{"compound": "Sr2ZrTiO6", "space_group": "Amm2", "method": "DFT (PBE)", "volume per atom [Å³/atom]": 13.7}
{"compound": "VAl3O6", "space_group": "R3", "method": "MACE-MPA-0 (machine-learned potential)", "compression modulus [GPa]": 219}
{"compound": "TaMoTe4", "system": "freestanding sheet", "method": "DFT (PBEsol)", "DOS within ~0.2 eV of EF [states/eV per atom]": 0.732, "average in-plane Young's modulus of the sheet [N/m]": 60.20}
{"compound": "ordered NiSi0.75Ge0.25", "space_group": "Pm", "system": "ε_biax = -3.6% in the (010) plane", "method": "DFT (PBEsol)", "largest Ge–ligand distance in the first coordination shell [Å]": 2.740, "lattice strain Δd/d0 of the (010) planes [%]": 4.760}
{"compound": "Be", "space_group": "P63/mmc", "system": "ε_biax = +1.6% in the (0001) plane", "method": "DFT (PBEsol)", "a [Å]": 2.293, "c [Å]": 3.560, "density ρ [g/cm³]": 1.846, "mean NN distance [Å]": 2.218, "distance from beryllium to the closest atom in its first coordination shell [Å]": 2.218, "largest Be–ligand distance in the first coordination shell [Å]": 2.293, "lab value": "unstrained Be (hcp, P63/mmc): a = 2.28 Å; unstrained Be (α, hexagonal, P63/mmc): density 1.848 g/cm³ (293 K)"}
{"compound": "HfTaTe4", "system": "freestanding sheet, +3% in-plane biaxial strain", "method": "DFT (PBEsol)", "DOS within ~0.2 eV of EF [states/eV per atom]": 0.531}
{"compound": "ordered Ta0.2Nb0.8N", "space_group": "P-6m2", "method": "PET-OMat-S (machine-learned potential)", "remark": "without LO-TO splitting", "highest-frequency Γ mode without LO–TO splitting [cm⁻¹]": 648}
{"compound": "Hg2SnSe2Te", "space_group": "I4/mmm", "method": "MACE-MPA-0 (machine-learned potential)", "compression modulus [GPa]": 50}